First-principles data

When a tungsten dopant on a hafnium site neighboring a magnesium dopant on a hafnium site in monoclinic HfO₂ (charge +1, spin 1/2, about C1 symmetry, nucleus: O with 3 Hf at 2.04 to 2.18 Å, 2.75 Å from the atom with the most spin) is calculated with DFT-HSE06 (remark: this charge is never the stable one), the principal ¹⁷O hyperfine value (smallest in size) is -1.39 MHz, the principal ¹⁷O hyperfine value (middle in size) is -1.75 MHz, the principal ¹⁷O hyperfine value (largest in size) is -22.3 MHz and the core-polarization part of the isotropic ¹⁷O hyperfine coupling is 5.69 MHz. When an aluminum-site vacancy neighboring a nitrogen dopant on an oxygen site in theta-Al₂O₃ (charge +3, spin 1/2, on the Al site with 4 O at a mean 1.77 Å and the O site with 3 Al at a mean 1.83 Å, about Cs symmetry, nucleus: O with 4 Al at 1.82 to 2.03 Å, 3.23 Å from the atom with the most spin) is calculated with DFT-HSE06, the principal ¹⁷O hyperfine value (smallest in size) is -1.29 MHz, the principal ¹⁷O hyperfine value (middle in size) is -1.39 MHz, the principal ¹⁷O hyperfine value (largest in size) is -4.18 MHz and the core-polarization part of the isotropic ¹⁷O hyperfine coupling is 0.51 MHz. We ran DFT-HSE06 on Si on Zr's site next to Ti on Zr's site in monoclinic ZrO2 (P21/c) (charge -1, spin 1/2, about C1 symmetry, nucleus: O with 1 Ti at 2.01 Å and 2 Zr at 2.08 to 2.12 Å, 2.01 Å from the atom with the most spin) and found that its principal ¹⁷O hyperfine value (smallest in size) is -0.01 MHz, its principal ¹⁷O hyperfine value (middle in size) is 5.39 MHz, its principal ¹⁷O hyperfine value (largest in size) is 7.67 MHz and its core-polarization part of the isotropic ¹⁷O hyperfine coupling is -0.36 MHz. We ran DFT-HSE06 on Mg on Hf's site next to Ta on Hf's site in HfZrO4 (Pc) (polar orthorhombic phase, Hf and Zr in alternate (001) planes, charge -2, spin 1/2, about C1 symmetry, nucleus: O with 1 Ta at 2.05 Å, 1 Zr at 2.13 Å and 1 Hf at 2.16 Å, 2.05 Å from the atom with the most spin) and found that its principal ¹⁷O hyperfine value (smallest in size) is -2.68 MHz, its principal ¹⁷O hyperfine value (middle in size) is 6.82 MHz, its principal ¹⁷O hyperfine value (largest in size) is 8.14 MHz and its core-polarization part of the isotropic ¹⁷O hyperfine coupling is 0.76 MHz.